{"compound": "amorphous phase of In-Ga-Zn-O with 10:1:1 cation stoichiometry", "system": "O atom (bonded to 4 In; 2.73 Å from the defect) at an O vacancy holding one H (charge +1; as H on metal; the missing O was bonded to 3 In; nearest metals In at 1.9 Å, In at 2.2 Å, In at 2.8 Å, In at 3.3 Å and In at 3.6 Å)", "method": "HSE06 on r2SCAN geometries", "remark": "such values missed their lab check; a learned potential made the glass", "¹⁷O quadrupolar coupling constant C_Q [MHz]": 2.44}
{"compound": "a-In-Zn-O (cation ratio In:Zn = 5:1)", "system": "O atom (of a hydroxyl; neighbours In at 2.27 Å (which has 5 O), In at 2.39 Å (6 O), In at 2.43 Å (6 O); H at 0.976 Å; 0.98 Å from the defect) at interstitial H (charge +1; as a hydroxyl; nearest metals In at 2.4 Å, In at 2.5 Å, In at 2.6 Å, In at 2.8 Å and In at 3.3 Å)", "method": "DFT (r2SCAN)", "remark": "such values missed their lab check; a learned potential made the glass", "¹⁷O quadrupolar coupling constant C_Q [MHz]": -5.72, "EFG tensor asymmetry": 0.53}
{"compound": "amorphous phase of In-Ga-Zn-O with 1:1:4 cation stoichiometry", "system": "O atom (bonded to 2 Ga and 1 Zn; 3.65 Å from the defect) at interstitial H (charge -1; as H on metal; nearest metals Ga at 1.5 Å, In at 2.3 Å, Zn at 2.5 Å, Zn at 2.5 Å and Zn at 3.1 Å)", "method": "DFT (r2SCAN)", "remark": "such values missed their lab check; a learned potential made the glass; usually not the lowest form at this charge; includes a lasting rearrangement of the glass", "¹⁷O quadrupolar coupling constant C_Q [MHz]": 5.38, "EFG tensor asymmetry": 0.31}
{"compound": "Ga₂O₃ in the amorphous phase", "system": "O atom (bonded to 3 Ga; 3.77 Å from the defect) (the lower in coupling of 2 such) at interstitial H (charge +1; as a hydroxyl; nearest metals Ga at 2.5 Å, Ga at 2.7 Å, Ga at 2.8 Å, Ga at 2.8 Å and Ga at 2.8 Å)", "method": "HSE06 on r2SCAN geometries", "remark": "such values missed their lab check; a learned potential made the glass", "¹⁷O quadrupolar coupling constant C_Q [MHz]": 5.76}
{"compound": "amorphous In-Zn oxide (In:Zn = 1:1)", "system": "O atom (bonded to 2 In and 1 Zn; 2.82 Å from the defect) at an O vacancy (charge +2; the missing O was bonded to 3 In and 2 Zn; nearest metals In at 2.0 Å, In at 2.4 Å, Zn at 2.5 Å, Zn at 2.7 Å and In at 2.7 Å)", "method": "HSE06 on r2SCAN geometries", "remark": "such values missed their lab check; a learned potential made the glass", "¹⁷O quadrupolar coupling constant C_Q [MHz]": 4.02}
{"compound": "InGaZnO₄ in the amorphous phase", "system": "O atom (bonded to 2 In and 1 Ga at 1.84 to 2.17 Å), defect-free, quenched sample 4", "method": "HSE06 on r2SCAN geometries", "remark": "such values missed their lab check; a learned potential made the glass", "¹⁷O quadrupolar coupling constant C_Q [MHz]": 5.66}
{"compound": "amorphous phase of In-Ga-Zn-O with 4:2:3 cation stoichiometry", "system": "O atom (bonded to 3 In and 1 Zn; 2.97 Å from the defect) at an O vacancy holding one H (charge -1; as H on metal; the missing O was bonded to 1 In, 1 Ga and 2 Zn; nearest metals Zn at 1.6 Å, In at 2.0 Å, In at 2.2 Å, Zn at 2.3 Å and Ga at 3.0 Å)", "method": "LAK on r2SCAN geometries", "remark": "such values missed their lab check; a learned potential made the glass; it may ionize in a larger cell; metals trap two of the electrons, and in HSE06 such forms are almost never as stable as charge +1", "¹⁷O quadrupolar coupling constant C_Q [MHz]": 2.70}
{"compound": "amorphous phase of In-Ga-Zn-O with 1:4:1 cation stoichiometry", "system": "O atom (bonded to 2 Ga and 1 Zn at 1.84 to 1.96 Å), defect-free, quenched sample 1", "method": "DFT (r2SCAN)", "remark": "such values missed their lab check; a learned potential made the glass", "¹⁷O quadrupolar coupling constant C_Q [MHz]": 6.57, "EFG tensor asymmetry": 0.60}
{"compound": "amorphous Ga-Zn oxide (Ga:Zn = 5:1)", "system": "O atom (bonded to 3 Ga; 3.16 Å from the defect) (the lower in coupling of 2 such) at interstitial H (charge +1; as a hydroxyl; nearest metals Ga at 2.5 Å, Ga at 2.5 Å, Zn at 2.6 Å, Zn at 2.9 Å and Ga at 3.1 Å)", "method": "HSE06 on r2SCAN geometries", "remark": "such values missed their lab check; a learned potential made the glass", "¹⁷O quadrupolar coupling constant C_Q [MHz]": 3.61}
{"compound": "amorphous In-Ga oxide (In:Ga = 2:1)", "system": "O atom (bonded to 3 In and 1 Ga at 1.97 to 2.25 Å), defect-free, quenched sample 2", "method": "HSE06 on r2SCAN geometries", "remark": "such values missed their lab check; a learned potential made the glass", "¹⁷O quadrupolar coupling constant C_Q [MHz]": 2.29}
{"compound": "amorphous In-Ga-Zn oxide (In:Ga:Zn = 1:3:2)", "system": "O atom (bonded to 3 In and 1 Zn; 3.78 Å from the defect) at interstitial H (charge -1; as H on metal; nearest metals Zn at 1.8 Å, In at 1.9 Å, Ga at 2.7 Å, In at 3.2 Å and Ga at 3.2 Å)", "method": "LAK on r2SCAN geometries", "remark": "such values missed their lab check; a learned potential made the glass; usually not the lowest form at this charge", "¹⁷O quadrupolar coupling constant C_Q [MHz]": 2.37}
{"compound": "a-In-Zn-O (cation ratio In:Zn = 2:1)", "system": "O atom (bonded to 4 In at 2.14 to 2.25 Å), defect-free, quenched sample 2", "method": "r2SCAN with semicore states", "remark": "such values missed their lab check; a learned potential made the glass", "¹⁷O quadrupolar coupling constant C_Q [MHz]": -1.86}
{"compound": "amorphous Ga-Zn oxide (Ga:Zn = 1:5)", "system": "O atom (bonded to 3 Ga and 1 Zn; to 1 Ga and 3 Zn without the defect; 2.38 Å from the defect) at an O vacancy holding one H (charge -1; as H on metal; the missing O was bonded to 2 Ga and 1 Zn; nearest metals Ga at 1.7 Å, Zn at 1.8 Å, Ga at 2.5 Å, Zn at 3.1 Å and Zn at 3.3 Å)", "method": "HSE06 on r2SCAN geometries", "remark": "such values missed their lab check; a learned potential made the glass; metals trap two of the electrons, and in HSE06 such forms are almost never as stable as charge +1", "¹⁷O quadrupolar coupling constant C_Q [MHz]": 2.62}
{"compound": "a-In-Zn-O (cation ratio In:Zn = 1:5)", "system": "O atom (bonded to 1 In and 2 Zn at 1.92 to 2.11 Å), defect-free, quenched sample 1", "method": "r2SCAN with semicore states", "remark": "such values missed their lab check; a learned potential made the glass", "¹⁷O quadrupolar coupling constant C_Q [MHz]": 3.90}
{"compound": "a-In-Ga-O (cation ratio In:Ga = 1:5)", "system": "O atom (bonded to 1 In and 2 Ga; 2.81 Å from the defect) at interstitial H (charge -1; as H on metal; nearest metals Ga at 1.6 Å, In at 2.5 Å, Ga at 3.0 Å, Ga at 3.2 Å and Ga at 3.5 Å)", "method": "LAK on r2SCAN geometries", "remark": "such values missed their lab check; a learned potential made the glass; usually not the lowest form at this charge", "¹⁷O quadrupolar coupling constant C_Q [MHz]": 5.77}
{"compound": "amorphous phase of In-Ga-Zn-O with 2:2:1 cation stoichiometry", "system": "O atom (bonded to 2 In, 1 Ga and 1 Zn at 1.89 to 2.30 Å), defect-free, quenched sample 5", "method": "r2SCAN with semicore states", "remark": "such values missed their lab check; a learned potential made the glass; the sign means little, as η is near 1", "¹⁷O quadrupolar coupling constant C_Q [MHz]": 2.34}